Calculated properties

tetragonal AuIn3Sb4 (P4/mmm); PET-MAD-S 1.6 (machine-learned potential) (remark: without LO-TO splitting); maximum zone-center phonon frequency (no LO-TO splitting): 143 cm^-1
trigonal Mg5PbS6 (P3m1); PET-OMat-S (machine-learned potential) (remark: without LO-TO splitting); maximum zone-center phonon frequency (no LO-TO splitting): 380 cm^-1
monoclinic Au8Pd3 (C2/m); SevenNet-0 (machine-learned potential) (remark: without LO-TO splitting); maximum zone-center phonon frequency (no LO-TO splitting): 126 cm^-1
FePt4Zn (P4/mmm); GGA-PBEsol (remark: without LO-TO splitting); maximum zone-center phonon frequency (no LO-TO splitting): 259 cm^-1
tetragonal GaMn2AgSe4 (I-42m); PET-OMat-S (machine-learned potential) (remark: not the ground state; without LO-TO splitting); maximum zone-center phonon frequency (no LO-TO splitting): 227 cm^-1
trigonal In6As5Sb (P3m1); GGA-PBEsol (remark: without LO-TO splitting); maximum zone-center phonon frequency (no LO-TO splitting): 220 cm^-1
triclinic Bi2SbAsS6Se2 (P1); PET-MAD-S 1.6 (machine-learned potential) (remark: without LO-TO splitting); maximum zone-center phonon frequency (no LO-TO splitting): 419 cm^-1
tetragonal ZnCo2Er3 (P4/mmm); PET-OMat-S (machine-learned potential) (remark: without LO-TO splitting); maximum zone-center phonon frequency (no LO-TO splitting): 154 cm^-1
trigonal Al3Pt2 (P-3m1), -2.4% uniaxial strain along [0001]; GGA-PBEsol (remark: without LO-TO splitting); maximum zone-center phonon frequency (no LO-TO splitting): 387 cm^-1
cubic Ag7PrO12 (Im-3); SevenNet-l3i5 (machine-learned potential) (remark: without LO-TO splitting); maximum zone-center phonon frequency (no LO-TO splitting): 490 cm^-1
monoclinic PdMoTe4 (P21/c); GGA-PBEsol (remark: without LO-TO splitting); maximum zone-center phonon frequency (no LO-TO splitting): 218 cm^-1
rhombohedral Ru12YB6 (R-3m); MACE-MPA-0 (machine-learned potential) (remark: without LO-TO splitting); maximum zone-center phonon frequency (no LO-TO splitting): 547 cm^-1
orthorhombic InSc3B2N6 (Amm2); PET-MAD-S 1.6 (machine-learned potential) (remark: without LO-TO splitting); maximum zone-center phonon frequency (no LO-TO splitting): 1260 cm^-1
rhombohedral Bi2PdSrO6 (R3); GGA-PBEsol (remark: without LO-TO splitting); maximum zone-center phonon frequency (no LO-TO splitting): 604 cm^-1
tetragonal ordered Mg1.5Cd0.5Ag (P4/mmm); GGA-PBEsol (remark: without LO-TO splitting); maximum zone-center phonon frequency (no LO-TO splitting): 247 cm^-1
monoclinic ordered Cs0.5K0.5O (C2/c); SevenNet-l3i5 (machine-learned potential) (remark: without LO-TO splitting); maximum zone-center phonon frequency (no LO-TO splitting): 713 cm^-1
CrVF6 (R-3); PET-OMat-S (machine-learned potential) (remark: without LO-TO splitting); maximum zone-center phonon frequency (no LO-TO splitting): 589 cm^-1
tetragonal CrTi2 (I4/mmm); MACE-MPA-0 (machine-learned potential) (remark: without LO-TO splitting); maximum zone-center phonon frequency (no LO-TO splitting): 224 cm^-1
orthorhombic Al7Cu2Ni5 (Cmmm); PET-OMat-S (machine-learned potential) (remark: without LO-TO splitting); maximum zone-center phonon frequency (no LO-TO splitting): 340 cm^-1
Ru2NiAl4 (R-3m); GGA-PBEsol (remark: without LO-TO splitting); maximum zone-center phonon frequency (no LO-TO splitting): 367 cm^-1
cubic TiHfPb2O6 (Fm-3m); MACE-MPA-0+D3(BJ) (machine-learned potential) (remark: without LO-TO splitting); maximum zone-center phonon frequency (no LO-TO splitting): 810 cm^-1
rhombohedral Mg4Ge3Se5Te2 (R3m); SevenNet-l3i5 (machine-learned potential) (remark: without LO-TO splitting); maximum zone-center phonon frequency (no LO-TO splitting): 251 cm^-1
Ti2Cr2C3 (R-3m); GGA-PBEsol (remark: without LO-TO splitting); maximum zone-center phonon frequency (no LO-TO splitting): 710 cm^-1
hexagonal PtLa2Sb2 (P63/mmc); SevenNet-l3i5 (machine-learned potential) (remark: without LO-TO splitting); maximum zone-center phonon frequency (no LO-TO splitting): 160 cm^-1
tetragonal ordered Ta0.2Nb0.8W (P4/mmm); HSE06 (remark: without LO-TO splitting); maximum zone-center phonon frequency (no LO-TO splitting): 267 cm^-1
hexagonal SrHOBr (P63mc); SevenNet-0 (machine-learned potential) (remark: without LO-TO splitting); maximum zone-center phonon frequency (no LO-TO splitting): 3642 cm^-1
rhombohedral GaCu2AuHf4 (R-3m); HSE06 (remark: without LO-TO splitting); maximum zone-center phonon frequency (no LO-TO splitting): 200 cm^-1
rhombohedral CoMnF6 (R-3); GGA-PBEsol (remark: not the ground state; without LO-TO splitting); maximum zone-center phonon frequency (no LO-TO splitting): 556 cm^-1
monoclinic C6H4BCl3N2Se (C2/m), at 4.5 GPa; rVV10 (remark: without LO-TO splitting); maximum zone-center phonon frequency (no LO-TO splitting): 3204 cm^-1
PtCu5Al4 (P3m1); EAM (force field) (remark: without LO-TO splitting); maximum zone-center phonon frequency (no LO-TO splitting): 281 cm^-1
orthorhombic C7H13Cl2N (P212121), at 0.5 GPa; r2SCAN+D3(BJ) (remark: without LO-TO splitting); maximum zone-center phonon frequency (no LO-TO splitting): 3144 cm^-1
tetragonal Ga5CoU (P4/mmm), +3% uniaxial strain along [001], other dimensions held; GGA-PBEsol (remark: without LO-TO splitting); maximum zone-center phonon frequency (no LO-TO splitting): 251 cm^-1